First-principles data

Q: What does r2SCAN+rVV10 give for a C atom (bonded to 3 C; 3.0 Å above the adsorbate-free surface's top heavy atom) of intact adsorbed Mg(EtCp)2 on hydroxylated α-Al2O3(0001), with 15.3 bridging OH per nm² (coverage 0.73 per nm²) (remark: partly dissociated, with a bond stretched by over 18%)?
A: The shortest bond length C-C is 1.40 Å and the longest bond length C-C is 1.50 Å.

Q: What does r2SCAN+rVV10 give for a C atom (in C11H20O2; bonded to 2 C and O) of reacted 2,2,6,6-tetramethyl-3,5-heptanedione (enol) (turned into C12H23O2 (with CH3 from the slab, on Si)) on amorphous SiO2 with surface densities of 2.1 OSi(CH3)3 and 2.1 OH per nm² (at a coverage of 0.69/nm²) (remark: one small patch, and a learned potential made the glass; the surface is metastable, as it has a lower form; other products may be lower)?
A: The shortest bond length C-C is 1.34 Å, the longest bond length C-C is 1.51 Å, the bond length C-O is 1.36 Å and the height above the adsorbate-free surface's top heavy atom is 2.1 Å.

Q: What does r2SCAN+rVV10 give for a C atom (in a molecule with no bond to the surface; bonded to 3 C and Ru; one of 2 alike) of intact adsorbed Ru(EtCp)2 on clean MgO(100) (at a coverage of 0.71/nm²)?
A: The shortest bond length C-C is 1.43 Å, the longest bond length C-C is 1.50 Å, the bond length C-Ru is 2.20 Å and the height above the adsorbate-free surface's top heavy atom is 4.3 Å.

Task: estimate the r2SCAN+rVV10 result for a C atom (in C5H2F6O2; bonded to 2 C and O) of reacted hexafluoroacetylacetone (enol) (inserted into a surface Si-Si bond) on NH2- and H-passivated Si(100)-2×1 (one of each per dimer, NH2 lining one side of the row and H the other) (at a coverage of 0.85/nm²) (remark: other products may be lower).
Answer: shortest bond length C-C 1.34 Å, longest bond length C-C 1.51 Å, bond length C-O 1.35 Å and height above the adsorbate-free surface's top heavy atom 1.6 Å

Task: estimate the r2SCAN+rVV10 result for a C atom (bonded to 2 C and Co, and to Mo of the surface) of intact adsorbed dicobalt hexacarbonyl tert-butylacetylene on bare Mo(110) (coverage 0.65 per nm²) (remark: partly dissociated, with a bond stretched by over 18%).
Answer: shortest bond length C-C 1.43 Å, longest bond length C-C 1.52 Å, bond length C-Co 1.99 Å, bond length C-Mo (to the surface) 2.13 Å and height above the adsorbate-free surface's top heavy atom 2.2 Å

Q: What does r2SCAN+rVV10 give for a C atom (in C4F2; bonded to 2 C, and to 3 Ta of the surface) of reacted hexafluorobutadiene (split into 4 × F (on Ta) and C4F2 (on Ta)) on adsorbate-free Ta (110) facet (at a coverage of 0.81/nm²) (remark: other products may be lower)?
A: The shortest bond length C-C is 1.42 Å, the longest bond length C-C is 1.44 Å, the shortest bond length C-Ta (to the surface) is 2.21 Å, the longest bond length C-Ta (to the surface) is 2.31 Å and the height above the adsorbate-free surface's top heavy atom is 1.5 Å.

Task: estimate the r2SCAN+rVV10 result for a C atom (in C8H13Pt; bonded to 3 C and Pt) of the adsorbed product of the step Pt(MeCp)Me3 → Pt(MeCp)Me2* + Me* on adsorbate-free Cu (111) facet (at a coverage of 1.14/nm²) (remark: the product may have lower forms).
Answer: shortest bond length C-C 1.42 Å, longest bond length C-C 1.49 Å, bond length C-Pt 2.40 Å and height above the adsorbate-free surface's top heavy atom 3.9 Å